With HSEsol, we obtain for an As substitutional on S (As(S)) (site 2 of 5) in NbW2S5Te (Cm, No. 8) (with 6.67% arsenic) a DOS near EF (about ±0.4 eV) of 0.332 states/eV per atom.
With DFT-r2SCAN, we obtain for a Cr substitutional on Nb (Cr(Nb)) in NbW7 (P4/mmm, No. 123) (site fraction 1/4) a DOS near EF (about ±0.4 eV) of 0.398 states/eV per atom.
Calculations on the (100) Nb2NiGe2 surface (C2/m, No. 12) (8.6 Å thick) with DFT-HSE06 yield a DOS near EF (about ±0.2 eV) of 0.396 states/eV per atom.
With DFT-r2SCAN, we obtain for the (110) MnCu3Al4 surface (P4/mmm, No. 123) (6.2 Å thick) a γ_surf of 1.2 J/m2.
With DFT-PBEsol, we obtain for the neutral H interstitial (H(i)) in GaGeSb (R-3m, No. 166) (24-atom cell, chemical potentials of the pure elements) a formation enthalpy of 0.9 eV.
Calculations on Mg15Si (P-6m2, No. 187) with revTPSS yield a DOS near EF (about ±0.4 eV) of 0.400 states/eV per atom.
With DFT-r2SCAN, we obtain for the (11-20) Ni2AgCuAl6 surface (P3m1, No. 156) (8.2 Å thick) a vacuum work function of 4.6 eV.
Calculations on the (110) Pd5Au4Bi surface (P4/mmm, No. 123) (4.7 Å thick) with DFT-HSE06 yield a theoretical E_gap of 0.0 eV.